DFT results

Li₆AgPdGa₄Al₆ in P-62m, #189 by BEEF-vdW -> average volume per atom 16.1 Å³ per atom
Ce₂Pd₄PtGa₃ in P-4m2, #115 by MS0 (remark: doubtful: the cells may be in different spin or electronic states, so their differences needn't come from the stated change) -> magnetization M 0.18 μ_B/atom
In₂Al₂GaAs₄Sb in Imm2, #44 by r2SCAN -> electron effective mass m* 0.07 m0
TaNb₂Mo₃ in Cmm2, #35, (010)-oriented surface, 11.4 Å thick film by SevenNet-l3i5 (machine-learned potential) -> γ_surf 2.15 J/m2
Mg₂NiPdO₆ in R3, #146 by HSE06 -> average volume per atom 9.8 Å³ per atom
KGeF₃ in P2₁/m, #11 by HSE06 -> calculated VBM–CBM gap 5.21 eV
Pt₂Ni₆Ge₃Si₅ in Pm, #6, neutral V_Ni (site 4 of 6), simulation box of 32 atoms by SG4 -> D(E) averaged from about 0.4 eV below to about 0.4 eV above EF 0.333 states/eV per atom
MgZrZn₂ in P4/mmm, #123, (110)-oriented surface, 6.5 Å thick film by HSE06 -> work function φ 3.73 eV
GaSnBi in I4mm, (100) surface, 12.0 Å film by PET-OMat-S (machine-learned potential) -> γ_surf 0.26 J/m2
TaWS3Te in Cm, sheet, 1 layer by optB88-vdW -> D(E) averaged from about 0.2 eV below to about 0.2 eV above EF 0.550 states/eV per atom
TaW₆Mo in P4/mmm, #123, neutral Mo_W (site 3 of 3), simulation box of 32 atoms by r2SCAN -> avg. 1NN radial relaxation around the defect (+ outward, − inward) -0.003 Å, maximum host-atom displacement 0.007 Å
Ce₂CuPtIn in Pmc2₁, #26 by HSE06 (remark: doubtful: it includes the strain energy of another functional's geometry) -> mixing energy relative to Ce₂Pt₂In and Ce₂Cu₂In in the P4/mbm structure -31.73 meV atom⁻¹
Hf₂MnIr₂NiAl₂ in P-4m2, #115 by LDA -> D(E) averaged from about 0.4 eV below to about 0.4 eV above EF 0.562 states/eV per atom
Sr₂HgAsSb in Cmc2₁, #36, (100)-oriented surface, 6.9 Å thick film by HSE06 -> γ_surf 0.60 J/m2
YRh₄NiGa₂ in P4/mmm, #123, neutral V_Rh, simulation box of 32 atoms by LDA -> D(E) averaged from about 0.4 eV below to about 0.4 eV above EF 0.839 states/eV per atom, spin polarization ratio near the Fermi energy -20.62 %, cell spin magnetic moment 3.185 μB, maximum local spin moment 0.490 μB
Ti₂Pt₂AlSb in I-42d, #122 by PBEsol+DMFT -> largest paramagnetic-state d-shell local moment at long times 0.000 μB, highest instantaneous on-site magnetic moment of the d electrons 1.591 μB